{"formula": "CuPt3 (11-20)", "sg": "R-3m, #166", "case": "6.8 Å thick film", "xc": "PBEsol", "computed energy gap [eV]": 0.00}
{"formula": "In2Pt2Sr (110)", "sg": "C2/m, #12", "case": "12.1 Å thick film", "xc": "r²SCAN", "average DOS within approximately ±0.2 eV of the Fermi level [states/eV per atom]": 0.477}
{"formula": "ScRhPt2", "sg": "P4/mmm", "case": "neutral Pt-on-Sc antisite, 32-atom cell", "xc": "SOGGA11", "average DOS within approximately ±0.4 eV of the Fermi level [states/eV per atom]": 0.862}
{"formula": "Mg2P4SiSn (100)", "sg": "I-4, #82", "case": "14.5 Å thick film", "xc": "vdW-DF-cx", "remark": "doubtful: it includes the strain energy of another functional's geometry", "E_surf [J m-2]": 1.07}
{"formula": "Hf2Ni3Cu4", "sg": "C2/m", "case": "(001) surface, 6.0 Å film", "xc": "SG4", "WF [eV]": 4.70}
{"formula": "Sn3Sr2Zn5", "sg": "P4mm, #99", "xc": "HSEsol", "average DOS within approximately ±0.4 eV of the Fermi level [states/eV per atom]": 0.228}
{"formula": "Pt2S3Se3Zr", "sg": "P3m1, #156", "case": "Cl replacing Se (Cl_Se) (site 2 of 3), 1 in every 12 substituted", "xc": "BEEF-vdW", "remark": "doubtful: it relaxed to a cell whose proportions differ from the given one's by over 8%", "substitutional energy [eV]": 0.55}
{"formula": "D03 Fe3Ge", "case": "Pt replacing Ge (Pt_Ge), 1 in every 8 substituted", "xc": "r²SCAN", "substitutional energy [eV]": -0.43}
{"formula": "Rb2Cu2ZrS4", "sg": "C2/m", "xc": "HSE06", "computed E_g^dir [eV]": 0.904}
{"formula": "AsMo4P7", "sg": "P1, #1", "xc": "PET-OMat-S (machine-learned potential)", "formation energy per atom [eV per atom]": -0.48}
{"formula": "BiCl6CsPb", "sg": "P312, #149", "xc": "HSE06", "computed E_g^dir [eV]": 4.403}
{"formula": "Sc4Y (110)", "sg": "I4/mmm, #139", "case": "7.0 Å thick film", "xc": "HISS", "computed energy gap [eV]": 0.00}
{"formula": "Ca3HfSn2N6", "sg": "C2/m", "xc": "PBEsol", "longitudinal acoustic velocity (polycrystalline average) [km/s]": 6.709, "polycrystalline transverse sound velocity [km/s]": 3.950, "Debye temperature from elastic wave velocities [K]": 554.8}
{"formula": "cesium silver iron chloride", "sg": "Fm-3m, #225", "xc": "MACE-MPA-0 (machine-learned potential)", "remark": "not the ground state", "lowest zone-center optical phonon frequency (negative if imaginary) [1/cm]": 51.88}
{"formula": "AgGe3Rh2Sc3", "sg": "Amm2, #38", "xc": "SevenNet-l3i5 (machine-learned potential)", "formation energy per atom [eV per atom]": -0.85}
{"formula": "CuTa", "case": "(101) film, film thickness ~10 Å, {221}-oriented with respect to the parent cubic axes, Al in place of the outermost Cu", "xc": "PBEsol", "mean NN distance [angstrom]": 2.605, "distance between the outermost atomic planes [angstrom]": 9.732, "distance from a substituted site to the nearest host atom in the film [angstrom]": 2.496}